Simulation summary

Within LC-ωPBE-D3(BJ)/SMD//B3LYP-D4 with no outer waters, aqueous [WOF4(H2O)]⁻ + H⁺ + e⁻ → [WF4(OH)(H2O)]⁻ (remark: the same calculation in ωB97M-V/SMD missed its lab check; the method's mean absolute error on like measurements is 0.44 V) is found to have a standard reduction potential vs SHE of -0.79 V.
Within ωB97M-V/SMD//B3LYP-D4 with 12 explicit outer waters, the aqueous half-reaction [PtCl(OH)3(H2O)2] + 2 e⁻ ⇌ [PtCl(OH)3]²⁻ + 2 H2O (remark: the method's mean absolute error on like measurements is 0.19 V) is found to have a standard reduction potential vs SHE of 0.53 V.
Within PBE0-D3(BJ)/SMD//B3LYP-D4 with no outer waters, the aqueous half-reaction [TiOCl2(H2O)3] + H⁺ + e⁻ ⇌ [TiCl2(OH)(H2O)3] (remark: the same calculation in ωB97M-V/SMD missed its lab check; the method's mean absolute error on like measurements is 0.38 V; a structure keeps a stray imaginary mode) is found to have a standard reduction potential vs SHE of 0.14 V.
the one-electron reduction of aqueous [TiOCl2(OH)(H2O)2]⁻ to [TiCl2(OH)3(H2O)]²⁻ was studied in r2SCAN-D4/SMD//B3LYP-D4 with 12 explicit outer waters (remark: the method's mean absolute error on like measurements is 0.30 V), where its standard reduction potential vs SHE equals -1.01 V.
[Cu(C7H4O3)(H2O)4](aq) + e⁻ ⇌ [Cu(C7H5O3)(OH)]⁻(aq) + 3 H2O (ligand, in any protonation state: salicylate) was studied in ωB97M-V/SMD//B3LYP-D4 with no outer waters and a literature proton hydration energy (remark: this method missed its lab check; the method's mean absolute error on like measurements is 0.49 V), where its standard reduction potential vs SHE equals 0.33 V.
the aqueous half-reaction [Ru(NH3)4(H2O)2]⁴⁺ + e⁻ ⇌ [Ru(NH3)4(H2O)2]³⁺ was studied in LC-ωPBE-D3(BJ)/SMD//B3LYP-D4 with no outer waters and a literature proton hydration energy (remark: the same calculation in ωB97M-V/SMD missed its lab check; the method's mean absolute error on like measurements is 0.44 V), where its standard reduction potential vs SHE equals 2.72 V.
Within ωB97M-V/C-PCM//B3LYP-D4 with no outer waters, the electrode reaction [VO2F(OH)]⁻ + H2O + H⁺ + e⁻ ⇄ [VOF(OH)2(H2O)]⁻ (aqueous) (remark: the same calculation in ωB97M-V/SMD missed its lab check) is found to have a standard reduction potential vs SHE of 0.39 V.
Within ωB97M-V/SMD//B3LYP-D4 with no outer waters and a literature proton hydration energy, the [Cu(C6H12NO4)(H2O)2]⁺ + e⁻ ⇌ [Cu(C6H12NO4)(H2O)] + H2O couple in water (ligand, in any protonation state: bicinate) (remark: this method missed its lab check; the method's mean absolute error on like measurements is 0.49 V) is found to have a standard reduction potential vs SHE of 0.04 V.
Within ωB97M-V/SMD//B3LYP-D4 with 12 explicit outer waters plus a DLPNO-CCSD(T) correction found without them, the aqueous reduction [SnCl2(OH)2(H2O)2] + 2 H⁺ + 2 e⁻ → [SnCl2(H2O)] + 3 H2O (remark: the method's mean absolute error on like measurements is 0.08 V) is found to have a standard reduction potential vs SHE of 0.18 V.
Within LC-ωPBE-D3(BJ)/SMD//B3LYP-D4 with no outer waters, the aqueous half-reaction [TiF(OH)3(H2O)2] + H⁺ + e⁻ ⇌ [TiF(OH)2(H2O)3] (remark: the same calculation in ωB97M-V/SMD missed its lab check; the method's mean absolute error on like measurements is 0.44 V) is found to have a standard reduction potential vs SHE of -0.20 V.
the half-cell reaction [Co(C3H4N2)(H2O)5]³⁺(aq) + e⁻ ⇌ [Co(C3H4N2)(H2O)5]²⁺(aq) (ligand, in any protonation state: imidazole) was studied in r2SCAN-D4/SMD//B3LYP-D4 with no outer waters and a literature proton hydration energy (remark: the same calculation in ωB97M-V/SMD missed its lab check; the method's mean absolute error on like measurements is 0.26 V; a species may have a lower form), where its standard reduction potential vs SHE equals 1.68 V.
Within PBE0-D3(BJ)/SMD//B3LYP-D4 with 12 explicit outer waters, the electrode reaction [VOF2(OH)(H2O)]⁻ + H2O + H⁺ + e⁻ ⇄ [VF2(OH)2(H2O)2]⁻ (aqueous) (remark: the method's mean absolute error on like measurements is 0.19 V) is found to have a standard reduction potential vs SHE of 0.24 V.